Computed values

[PBEsol on r2SCAN+rVV10 geometries] slab model of the tetragonal ZrO₂ (101) surface (P42/nmc, free-standing, 5 cation layers), indexed on a 3.6 × 3.6 × 5.2 Å cell, with 5 H2O taken up on each face per 45 Å² cell (remark: the same calculation in r2SCAN+rVV10 missed its lab check): surface formation energy (mean of both faces, relative to the crystal and free H2O at 0 K) = -0.60 J m⁻², total-energy change on adsorption per H₂O added to the pristine slab (negative if stabilizing) = -1.016 eV
[HSE06 on r2SCAN+rVV10 geometries] freestanding HfO₂ membrane with (100) faces and 6 cation layers, derived from the antipolar orthorhombic Pbca polymorph, indexed on a 10.0 × 5.2 × 5.0 Å cell, at +1.5% biaxial strain, bare (remark: not checked against measurements; it may have no barrier to the lower form; only metastable): surface formation energy (mean of both faces, relative to the equally strained crystal) = 1.85 J m⁻², total energy minus that of the strain-free bulk P21/c structure = 600.8 meV per cation, unsigned vacuum potential jump ΔV_vac between opposite faces = 0.00 eV